According to PBEsol, La4Te2Se2HF3 (Cm) has an arithmetic mean of the Voigt and Reuss shear moduli of 43.71 GPa, a polycrystalline Young's modulus (Hill) of 110.8 GPa, a largest normal-mode wavenumber at the simulation cell's Brillouin-zone center of 946.3 cm-1, a mixing energy relative to La2TeSeH2 and La2TeSeF2 in the P-6m2 structure of 2.838 meV/atom, a Poisson's ratio from the Hill-averaged bulk and shear moduli of 0.267 and a polycrystalline longitudinal sound velocity of 4.580 km/s. According to PET-OMat-S (machine-learned potential), TiPtCu2 (P4/mmm) has an arithmetic mean of the Voigt and Reuss shear moduli of 33.76 GPa, a polycrystalline Young's modulus (Hill) of 94.26 GPa, a stiffness matrix element C11 of 189.8 GPa, a stiffness matrix element C12 of 163.1 GPa, a stiffness matrix element C13 of 122.7 GPa and a stiffness matrix element C33 of 178.5 GPa. According to MACE-MPA-0 (machine-learned potential), Mg6In2O (P4/mmm) has an arithmetic mean of the Voigt and Reuss shear moduli of 19.82 GPa, a polycrystalline Young's modulus (Hill) of 51.91 GPa, a stiffness matrix element C11 of 64.11 GPa, a stiffness matrix element C12 of 34.48 GPa, a stiffness matrix element C13 of 37.72 GPa and a stiffness matrix element C33 of 60.22 GPa. At the PET-OMat-S (machine-learned potential) level, HfMoNi2Ge4 (P4mm) shows an arithmetic mean of the Voigt and Reuss shear moduli of 59.83 GPa, a polycrystalline Young's modulus (Hill) of 157.0 GPa, a stiffness matrix element C11 of 191.8 GPa, a stiffness matrix element C12 of 117.8 GPa, a stiffness matrix element C13 of 112.7 GPa and a stiffness matrix element C33 of 184.8 GPa. According to MACE-MPA-0 (machine-learned potential), Sc9Hf2Zr (Immm) has an arithmetic mean of the Voigt and Reuss shear moduli of 36.29 GPa, a polycrystalline Young's modulus (Hill) of 89.62 GPa, a largest normal-mode wavenumber at the simulation cell's Brillouin-zone center of 198.4 cm-1, a mixing energy relative to Sc3Zr and Sc3Hf in the I4/mmm structure of 0.363 meV/atom, a Poisson's ratio from the Hill-averaged bulk and shear moduli of 0.235 and a polycrystalline longitudinal sound velocity of 4.574 km/s. According to SevenNet-0 (machine-learned potential), K5H4Cl (Immm) has an arithmetic mean of the Voigt and Reuss shear moduli of 9.32 GPa, a polycrystalline Young's modulus (Hill) of 23.69 GPa, a Poisson's ratio from the Hill-averaged bulk and shear moduli of 0.271, a polycrystalline longitudinal sound velocity of 4.411 km/s, a vt (polycrystal) of 2.471 km/s and a Debye temperature derived from elastic moduli of 277.9 K. At the EAM (force field) level, TaW2Mo (Imm2) shows an arithmetic mean of the Voigt and Reuss shear moduli of 121.5 GPa, a polycrystalline Young's modulus (Hill) of 315.4 GPa, a Poisson's ratio from the Hill-averaged bulk and shear moduli of 0.298, a polycrystalline longitudinal sound velocity of 5.069 km/s, a vt (polycrystal) of 2.721 km/s and a Debye temperature derived from elastic moduli of 356.8 K. At the MACE-MPA-0 (machine-learned potential) level, Mg2YLu2In (P3m1) shows an arithmetic mean of the Voigt and Reuss shear moduli of 26.33 GPa, a polycrystalline Young's modulus (Hill) of 67.46 GPa, a largest normal-mode wavenumber at the simulation cell's Brillouin-zone center of 208.4 cm-1, a mixing energy relative to Mg2Y3In and Mg2Lu3In in the P-3m1 structure of 0.765 meV/atom, a Poisson's ratio from the Hill-averaged bulk and shear moduli of 0.281 and a polycrystalline longitudinal sound velocity of 3.672 km/s. At the PET-OMAD-S (machine-learned potential) level, magnesium boron nitride (P4/mmm) (at 5 GPa) shows an arithmetic mean of the Voigt and Reuss shear moduli of 66.12 GPa, a polycrystalline Young's modulus (Hill) of 170.1 GPa, a stiffness matrix element C11 of 293.5 GPa, a stiffness matrix element C12 of 53.31 GPa, a stiffness matrix element C13 of 61.81 GPa and a stiffness matrix element C33 of 256.7 GPa. According to MACE-MPA-0 (machine-learned potential), Al3NP2 (Imm2) has an arithmetic mean of the Voigt and Reuss shear moduli of 54.36 GPa, a polycrystalline Young's modulus (Hill) of 140.8 GPa, a Poisson's ratio from the Hill-averaged bulk and shear moduli of 0.295, an empirical Vickers hardness estimate of 8.209 GPa, a polycrystalline longitudinal sound velocity of 8.497 km/s and a vt (polycrystal) of 4.578 km/s. At the SevenNet-l3i5 (machine-learned potential) level, PbRe2O6 (P-31m) shows an arithmetic mean of the Voigt and Reuss shear moduli of 17.44 GPa, a polycrystalline Young's modulus (Hill) of 48.29 GPa, a stiffness matrix element C11 of 120.8 GPa, a stiffness matrix element C12 of 76.67 GPa, a stiffness matrix element C13 of 43.86 GPa and a stiffness matrix element C33 of 82.24 GPa. According to PBEsol, Ti2N2O (I4/mmm) has an arithmetic mean of the Voigt and Reuss shear moduli of 43.75 GPa, a polycrystalline Young's modulus (Hill) of 121.4 GPa, a stiffness matrix element C11 of 220.5 GPa, a stiffness matrix element C12 of 187.1 GPa and a stiffness matrix element C13 of 137.6 GPa. At the PET-OMAD-S (machine-learned potential) level, LaPtGaN (P4/nmm) shows an arithmetic mean of the Voigt and Reuss shear moduli of 28.92 GPa, a polycrystalline Young's modulus (Hill) of 81.06 GPa, a stiffness matrix element C11 of 145.0 GPa, a stiffness matrix element C12 of 135.0 GPa, a stiffness matrix element C13 of 111.2 GPa and a stiffness matrix element C33 of 249.4 GPa. According to PBEsol, bismuth arsenate (I4_1/a) has an arithmetic mean of the Voigt and Reuss shear moduli of 46.70 GPa, a polycrystalline Young's modulus (Hill) of 126.1 GPa, a stiffness matrix element C11 of 212.9 GPa, a stiffness matrix element C12 of 136.1 GPa and a stiffness matrix element C13 of 98.15 GPa. According to EAM (force field), Al2WMo (Fm-3m) (remark: doubtful: the cell is unstable against strain in DFT) has an arithmetic mean of the Voigt and Reuss shear moduli of 55.46 GPa, a polycrystalline Young's modulus (Hill) of 150.4 GPa, a stiffness matrix element C11 of 229.9 GPa, a stiffness matrix element C12 of 147.0 GPa, a stiffness matrix element C44 of 67.40 GPa and a Poisson's ratio from the Hill-averaged bulk and shear moduli of 0.356. At the SevenNet-0 (machine-learned potential) level, CdHg2Zn2S5 (R3m) shows an arithmetic mean of the Voigt and Reuss shear moduli of 17.27 GPa, a polycrystalline Young's modulus (Hill) of 46.84 GPa, a stiffness matrix element C11 of 79.95 GPa, a stiffness matrix element C12 of 41.43 GPa, a stiffness matrix element C13 of 36.91 GPa and a stiffness matrix element C33 of 98.80 GPa. At the PET-OMat-S (machine-learned potential) level, In2BiS (R-3m) shows an arithmetic mean of the Voigt and Reuss shear moduli of 8.48 GPa, a polycrystalline Young's modulus (Hill) of 23.88 GPa, a stiffness matrix element C11 of 58.29 GPa, a stiffness matrix element C12 of 42.22 GPa, a stiffness matrix element C13 of 32.77 GPa and a stiffness matrix element C33 of 60.14 GPa. At the r2SCAN+rVV10 level, Mo4S3SeTe4 (P3m1) shows an arithmetic mean of the Voigt and Reuss shear moduli of 33.03 GPa, a polycrystalline Young's modulus (Hill) of 79.55 GPa, a stiffness matrix element C11 of 154.0 GPa, a stiffness matrix element C12 of 5.88 GPa, a stiffness matrix element C13 of 19.90 GPa and a stiffness matrix element C33 of 49.50 GPa. At the Stillinger-Weber (force field) level, ZnHg3SeTe3 (R3m) shows an arithmetic mean of the Voigt and Reuss shear moduli of 16.59 GPa, a polycrystalline Young's modulus (Hill) of 44.53 GPa, a stiffness matrix element C11 of 69.50 GPa, a stiffness matrix element C12 of 35.52 GPa, a stiffness matrix element C13 of 34.59 GPa and a stiffness matrix element C33 of 76.06 GPa. According to PBEsol, Cd2Zn2SeTe3 (R3m) has an arithmetic mean of the Voigt and Reuss shear moduli of 17.47 GPa, a polycrystalline Young's modulus (Hill) of 46.55 GPa, a stiffness matrix element C11 of 70.90 GPa, a stiffness matrix element C12 of 32.72 GPa and a stiffness matrix element C13 of 31.23 GPa. According to PET-OMat-S (machine-learned potential), FeRuCuAl3 (I4/mmm) has an arithmetic mean of the Voigt and Reuss shear moduli of 85.68 GPa, a polycrystalline Young's modulus (Hill) of 217.5 GPa, a largest normal-mode wavenumber at the simulation cell's Brillouin-zone center of 374.9 cm-1, a mixing energy relative to Fe2CuAl3 and Ru2CuAl3 in the P4/mmm structure of 16.55 meV/atom, a Poisson's ratio from the Hill-averaged bulk and shear moduli of 0.269 and a polycrystalline longitudinal sound velocity of 6.482 km/s. According to MACE-MPA-0 (machine-learned potential), WMo3N4 (P-3m1) has an arithmetic mean of the Voigt and Reuss shear moduli of 217.4 GPa, a polycrystalline Young's modulus (Hill) of 559.7 GPa, a stiffness matrix element C11 of 709.2 GPa, a stiffness matrix element C12 of 315.6 GPa, a stiffness matrix element C13 of 251.4 GPa and a stiffness matrix element C33 of 900.4 GPa. At the MACE-MPA-0 (machine-learned potential) level, CsMg4As3 (P4/mmm) shows an arithmetic mean of the Voigt and Reuss shear moduli of 14.97 GPa, a polycrystalline Young's modulus (Hill) of 36.99 GPa, a stiffness matrix element C11 of 63.58 GPa, a stiffness matrix element C12 of 16.29 GPa, a stiffness matrix element C13 of 6.77 GPa and a stiffness matrix element C33 of 34.95 GPa. According to PET-OMAD-S (machine-learned potential), Cd5HgZn2Te8 (P3m1) has an arithmetic mean of the Voigt and Reuss shear moduli of 14.91 GPa, a polycrystalline Young's modulus (Hill) of 39.95 GPa, a stiffness matrix element C11 of 61.45 GPa, a stiffness matrix element C12 of 34.62 GPa, a stiffness matrix element C13 of 26.18 GPa and a stiffness matrix element C33 of 78.76 GPa.